Simulation summary

Q: What does MACE-MPA-0 (machine-learned potential) give for the point defect $\mathrm{Cu_{Mg}}$ in ordered Mg$_{0.25}$Zn$_{0.75}$O [P3m1] (site fraction 1/4)?
A: The ΔE$_{sub}$ is 4.56 eV.

Task: estimate the DFT (PBE) result for the (100) facet of indium bismuthide (InBi) [P4/nmm] (film thickness 9.8 Å).
Answer: work function 3.96 eV

Task: estimate the rev-vdW-DF2 result for ordered Sn$_{0.5}$Ge$_{0.5}$SSe [Pm].
Answer: calculated E$_{g}$^dir 0.312 eV

Task: estimate the DFT-LDA result for ordered Mg$_{0.5}$Zn$_{0.5}$Cl$_{2}$ [C2/m].
Answer: K$_{0}$ 29 GPa

Task: estimate the MACE-MPA-0 (machine-learned potential) result for Hf$_{3}$MoW$_{2}$N$_{6}$ [P3].
Answer: K$_{0}$ 251 GPa

Q: What does MACE-MPA-0 (machine-learned potential) give for the neutral point defect $\mathrm{Si_{C}}$ (site 2 of 3) in a sheet of PbSi$_{3}$C$_{3}$Sn (vs. pure elements, 32 atoms/cell)?
A: The formation energy is 1.99 eV.

Q: What does PBE+D3(BJ) give for 2H-WSSe [P63mc]?
A: The cell length a is 3.214 Å, the unit-cell parameter c is 12.42 Å, the density is 8.814 g cm⁻³, the average nearest-neighbor distance ⟨d$_{NN}$⟩ is 2.452 Å and the mean interlayer d-spacing is 6.212 Å.

Q: What does EAM (force field) give for NiCu3 [C2/m]?
A: The atomic volume is 11.6 Å³ per atom.

Q: What does PET-OMAD-S (machine-learned potential) give for the (11$\bar{2}$0) facet of ordered Cd$_{0.5}$Hg$_{0.5}$S$_{0.5}$Se$_{0.5}$ [R3m] (film thickness 4.3 Å)?
A: The surface energy σ is 0.23 J/m2.

Task: estimate the DFT (PBEsol) result for the (111) surface of Fe [Fm-3m] (5.9 Å film) (remark: doubtful).
Answer: work function 5.30 eV
Experimentally, Fe (bcc, Im-3m) has a work function of 4.81 eV (single crystal, (111) face, photoemission).

Task: estimate the MACE-MPA-0 (machine-learned potential) result for the (100) facet of lanthanum silver oxysulfide (LaAgOS) [P4/nmm] (film thickness 12.3 Å).
Answer: surface energy σ 0.82 J/m2

Task: estimate the DFT-LDA result for the (001) facet of ε-FeSi-type nickel monosilicide (film thickness 6.7 Å).
Answer: electronic DOS in a window of about ±0.2 eV centered on the Fermi energy 0.369 states/eV per atom

Q: What does rev-vdW-DF2 give for the neutral point defect $\mathrm{V_{B}}$ in AlBN$_{2}$ [Cm] (vs. pure elements, 32 atoms/cell)?
A: The formation energy is 7.80 eV.

Q: What does PBE+D3 give for a sheet of InGaSeTe [R3m] (2 layers)?
A: The calculated bandgap is 0.28 eV.

Q: What does HSE06@PBE give for ordered GeSe$_{0.5}$Te$_{0.5}$ [Pmc2$_{1}$]?
A: The calculated bandgap is 0.99 eV.

Task: estimate the PET-OMat-S (machine-learned potential) result for the point defect $\mathrm{In_{Sn}}$ in rock salt tin selenide [Fm$\bar{3}$m] (site fraction 1/16).
Answer: ΔE$_{sub}$ 0.02 eV